We ran rev-vdW-DF2 on Hf3SSe3Te2 (P3m1, No. 156) and found that its density of states within about 0.4 eV of the Fermi level is 0.209 states/eV per atom.

When Ti2RhC (R-3m) is calculated with PBEsol (remark: without LO-TO splitting), the highest zone-center phonon is 635 cm-1.

When Na2TlAs (P21/m) is calculated with PBEsol, the bulk modulus is 21 GPa.

We ran LDA on a sheet of VSe2 and found that its work function is 5.60 eV.

We ran HSE06 on AgCu2GaS4(010) (Pmn2_1, No. 31) (film 12.7 angstroms in thickness) and found that its computed band gap is 0.00 eV.

When a neutral Hg interstitial in Mg2HgZn2Te5 (Imm2) (30-atom cell) is calculated with GW (G0W0 from r²SCAN), the computed widest gap near the Fermi level is 1.679 eV and the computed gap between filled and empty levels is 1.679 eV.

When an Au-for-Ag substitution in Ti3Ag (P4/nmm, No. 129) (sublattice concentration 1/8) is calculated with OFR2, the density of states within about 0.4 eV of the Fermi level is 1.158 states/eV per atom.

We ran r2SCAN on a neutral Rb vacancy (6-fold site) in Rb4PbBr6 (R-3c, No. 167) (44-atom simulation cell) and found that its net spin moment of the cell is 1 μB and its largest spin moment on one atom is 0.072 μB.

When BaAsF(001) (Cmcm, No. 63) (film 8.7 angstroms in thickness) is calculated with optPBE-vdW (remark: doubtful: it includes the strain energy of another functional's geometry), the surface energy is 0.52 J/m2.

When a vanadium-for-Nb substitution in 2H-niobium diselenide (sublattice concentration 1/8) is calculated with HSE06+D3(BJ), the density of states within about 0.4 eV of the Fermi level is 0.181 states/eV per atom, the spin polarisation near the Fermi level is -48.89 %, the net spin moment of the cell is 7.428 μB and the largest spin moment on one atom is 1.733 μB.

We ran r2SCAN on NbPtCu(11-20) (P-6m2, No. 187) (film 4.3 angstroms in thickness) and found that its surface energy is 2.14 J/m2.

We ran LDA on Au2Cu2Sn3Bi(11-20) (P3m1, No. 156) (film 4.3 angstroms in thickness) (remark: doubtful) and found that its density of states within about 0.2 eV of the Fermi level is 0.431 states/eV per atom.

We ran HSE06 on barium thioaluminate(100) (P4/nbm, No. 125) (film 11.5 angstroms in thickness) and found that its surface energy is 0.23 J/m2.

When Mo2RuTe4(100) (P-1, No. 2) (film 13.8 angstroms in thickness) is calculated with PBEsol (remark: doubtful: the gap is so narrow that the bands may be crossed or inverted), the computed smallest direct gap is 0.147 eV.

We ran OFR2 on a neutral H interstitial in SnGe6Se3Te4 (Cm, No. 8) (relative to the pure elements, supercell of 56 atoms) (remark: doubtful: it includes the strain energy of another functional's geometry) and found that its formation energy is 1.00 eV.

We ran r2SCAN on the (010) surface of BaCu2Ga5 (Immm) (10.6 Å film) and found that its surface energy is 0.92 J/m2.